{"compound": "polar o-phase of ZrO2 (Pca2₁)", "system": "biaxially strained (+1%) (011) film, monodomain state, direction 1 the long axis and direction 3 the polar axis, with P measured from fluorite", "method": "r2SCAN+rVV10", "clamped-ion e33 [C m⁻²]": 0.65, "relaxed-ion minus clamped-ion piezoelectric constant e33 [C m⁻²]": -2.37, "elastic constant C33 without internal-strain relaxation [GPa]": 413}
{"compound": "polar orthorhombic (Pca21) ZrO2 with La on 12.5% of the cation sites and compensating vacancies on 3.12% of the O sites", "system": "(001) film at 0% biaxial strain, one quasi-random Zr28La4O62 cell, single domain, axis 1 the long one and 3 along the polarization as counted from fluorite", "method": "r2SCAN+rVV10", "remark": "the polar phase is strongly distorted", "clamped-ion e33 [C m⁻²]": 0.42, "relaxed-ion minus clamped-ion piezoelectric constant e33 [C m⁻²]": -0.78, "elastic constant C33 without internal-strain relaxation [GPa]": 417}
{"compound": "polar orthorhombic (Pca21) ZrO2 with Gd on 6.25% of the cation sites and compensating vacancies on 1.56% of the O sites", "system": "(001) film with εxx = εyy = 0% in the film plane, one quasirandom Zr30Gd2O63 supercell, monodomain, index 1 for the long axis, index 3 for the polarization direction relative to fluorite", "method": "r2SCAN+rVV10", "clamped-ion e33 [C m⁻²]": 0.61, "relaxed-ion minus clamped-ion piezoelectric constant e33 [C m⁻²]": -1.85, "elastic constant C33 without internal-strain relaxation [GPa]": 421}
{"compound": "wurtzite AlN with Hf on 4.17% of the cation sites and C on 4.17% of the anion sites", "system": "stress-free, one quasi-random Al46Hf2C2N46 cell, single domain", "method": "r2SCAN+rVV10", "clamped-ion e33 [C m⁻²]": -0.41, "relaxed-ion minus clamped-ion piezoelectric constant e33 [C m⁻²]": 2.36, "elastic constant C33 without internal-strain relaxation [GPa]": 456}
{"compound": "Ca- and Nb-codoped o-ZrO2 (Pca2₁), Ca at 3.12% and Nb at 6.25% of the cation sublattice", "system": "mechanically free, single Zr29Nb2CaO64 SQS, monodomain, long axis as 1, polarization as 3, sign of P taken from the fluorite reference", "method": "r2SCAN+rVV10", "clamped-ion e33 [C m⁻²]": 0.66, "relaxed-ion minus clamped-ion piezoelectric constant e33 [C m⁻²]": -2.30, "elastic constant C33 without internal-strain relaxation [GPa]": 420}
{"compound": "wurtzite GaN co-doped with Mg (25% of cation sites) and Sn (25% of cation sites)", "system": "cell and ions relaxed to zero stress, one Ga24Mg12Sn12N48 SQS cell, single ferroelectric domain", "method": "r2SCAN+rVV10", "clamped-ion e33 [C m⁻²]": -0.64, "relaxed-ion minus clamped-ion piezoelectric constant e33 [C m⁻²]": 1.86, "elastic constant C33 without internal-strain relaxation [GPa]": 380}
{"compound": "wurtzite-structure GaN with 16.7% of its cation sites occupied by In", "system": "single-domain (0001) epitaxial film, -1% biaxial strain, alloy modeled by one Ga40In8N48 SQS", "method": "r2SCAN+rVV10", "clamped-ion e33 [C m⁻²]": -0.89, "relaxed-ion minus clamped-ion piezoelectric constant e33 [C m⁻²]": 1.67, "elastic constant C33 without internal-strain relaxation [GPa]": 450}
{"compound": "polar orthorhombic (Pca21) ZrO2 with B on 6.25% of the cation sites and compensating vacancies on 1.56% of the O sites", "system": "stress-free, one quasi-random Zr30B2O63 cell, single domain, axis 1 the long one and 3 along the polarization as counted from fluorite", "method": "r2SCAN+rVV10", "clamped-ion e33 [C m⁻²]": 0.56, "relaxed-ion minus clamped-ion piezoelectric constant e33 [C m⁻²]": -1.24, "elastic constant C33 without internal-strain relaxation [GPa]": 418}
{"compound": "polar orthorhombic (Pca21) ZrO2 with Ba on 6.25% of the cation sites and W on 6.25% of the cation sites", "system": "stress-free, one quasi-random Zr28Ba2W2O64 cell, single domain, axis 1 the long one and 3 along the polarization as counted from fluorite", "method": "r2SCAN+rVV10", "remark": "functionals disagree widely", "clamped-ion e33 [C m⁻²]": 0.59, "relaxed-ion minus clamped-ion piezoelectric constant e33 [C m⁻²]": -4.16}
{"compound": "wurtzite-structure Al0.75Sc0.25N with 16.7% of its cation sites occupied by La", "system": "cell and ions relaxed to zero stress, one Al28Sc12La8N48 SQS cell, single ferroelectric domain", "method": "r2SCAN+rVV10", "clamped-ion e33 [C m⁻²]": -0.65, "relaxed-ion minus clamped-ion piezoelectric constant e33 [C m⁻²]": 2.64, "elastic constant C33 without internal-strain relaxation [GPa]": 332}
{"compound": "polar orthorhombic (Pca21) ZrO2 with N on 3.12% of the anion sites and F on 3.12% of the anion sites", "system": "stress-free, Zr32O60N2F2 cell, single domain, axis 1 the long one and 3 along the polarization as counted from fluorite", "method": "r2SCAN+rVV10", "clamped-ion e33 [C m⁻²]": 0.62, "relaxed-ion minus clamped-ion piezoelectric constant e33 [C m⁻²]": -1.96, "elastic constant C33 without internal-strain relaxation [GPa]": 423}
{"compound": "wurtzite-structure GaN with 8.33% of its cation sites occupied by Sc", "system": "single-domain (0001) epitaxial film, -2% biaxial strain, alloy modeled by one Ga44Sc4N48 SQS", "method": "r2SCAN+rVV10", "clamped-ion e33 [C m⁻²]": -0.97, "relaxed-ion minus clamped-ion piezoelectric constant e33 [C m⁻²]": 1.63, "elastic constant C33 without internal-strain relaxation [GPa]": 470}